DFT results

vdW-DF-C09 predicts that K2MgSiS4 (I-42m) has a lowest q = 0 optical phonon frequency ν_opt (minus sign if imaginary) of 108.4 cm-1.

LDA (VWN) gives CuPt₅Zn₂ (No. 139) (at the lattice parameters of Mg₂Pt₅Cu) (remark: doubtful) a D(E) averaged from about 0.2 eV below to about 0.2 eV above EF of 0.614 states/eV per atom.

rVV10 gives Ti2Pt2S3Se5 (Pm) (+1.5% uniaxial strain along [001]) a lattice parameter a of 6.290 angstrom, a lattice parameter b of 3.632 angstrom, a c-axis length of 11.40 angstrom, a volumetric mass density of 6.231 g/cc, an average nearest-neighbor distance of 2.501 angstrom and a minimum first-shell coordination distance d_min of S of 2.445 angstrom.

PBEsol predicts that In₂PAs (No. 156) (remark: without LO-TO splitting) has a highest Γ-point phonon frequency of 320 cm-1.

r2SCAN-L gives Cr₅Ti (No. 12) a heat of formation of 0.07 eV/atom.

r²SCAN predicts that OsLuH₆ (No. 166) has a volume per atom of 8.1 Å^3/atom.

r²SCAN predicts that LiMgAs (F-43m) has a volume per atom of 19.5 Å^3/atom.

SCAN predicts that Au₄LiY (No. 160) (at the lattice parameters of YPdAu₄) has a D(E) averaged from about 0.2 eV below to about 0.2 eV above EF of 0.388 states/eV per atom.